Formula	Space group	System	Theory	Result	measured
BaGaF5	P212121	-	derived from G₀W₀@HSE06	E$_{g}$(G0W0) − E$_{g}$(HSE06) 2.78 eV	-
chalcopyrite AgGaSe2	I-42d	-	DD-r2SCANH with spin-orbit coupling	computed bandgap 1.53 eV	band gap 1.8 eV
ScCo2Si2	I4/mmm	-	a learned potential, at 300 K with vibrations, on a structure that the potential relaxed and DFT didn't	mean atomic volume at T = 300 K from a machine-learned force field with lattice vibrations 13.60 Å^3/atom	-
Gd$_{2}$Be$_{2}$GeO$_{7}$	P-42$_{1}$m, tetragonal	-	DFT (r2SCAN)	computed bandgap 4.95 eV	-
Eu$_{3}$Ga$_{5}$	Cmcm, orthorhombic	-	DFT (r2SCAN)	bulk modulus B 51 GPa	-
Li$_{4}$ZnN$_{2}$	Immm, orthorhombic	-	DFT (r2SCAN)	magnetic moment 0.00 μB/atom	-
KSrPS$_{4}$	Pnma, orthorhombic	-	r2SCAN+rVV10	elastic shear modulus 7 GPa; Young's modulus E 19 GPa	-
ZnGaPS	Pmm2, orthorhombic	-	DFT (r2SCAN)	elastic shear modulus 44 GPa; Young's modulus E 112 GPa	-
ordered CuTe$_{0.5}$S$_{0.5}$(001) surface	Pca2$_{1}$, orthorhombic	-	DFT (r2SCAN)	surface energy per unit area 0.30 J/m2	-
KMn$_{3}$O$_{6}$	C2/m, monoclinic	-	r2SCAN+U	bulk modulus B 65 GPa	-
Gd$_{2}$TeO$_{6}$	P2$_{1}$2$_{1}$2$_{1}$, orthorhombic	-	hybrid DFT (HSE06)	computed bandgap 5.23 eV	-
TaN	P-62m	-	PBEsol+DMFT at 600 K	magnetic-ion contribution to the states at the poorer edge of the DMFT gap (0 if there is no gap or a wide band sets it) 0.00 %	-
SbB$_{3}$O$_{6}$(111) surface	C2, monoclinic	-	r2SCAN+rVV10	surface energy per unit area 0.79 J/m2	-
Ti2NbSi	Cmcm	(001) surface	DFT (r2SCAN)	electron work function 2.82 eV	-
Ti$_{4}$NbN$_{4}$	I4/m, tetragonal	-	DFT (r2SCAN)	V/N 10.7 Å^3/atom	-
SrCa2MgSi2O8	P-3	-	hybrid DFT (HSE06)	computed minimum direct energy gap 6.92 eV	-